r2SCAN predicts that rhombohedral Sc2ZrRe5 [R-3m] has a total magnetic moment per atom of 0.00 Bohr magnetons per atom. HSE06 predicts that triclinic Sc23SnSe24S24 [P1] has a computed Eg of 0.70 eV.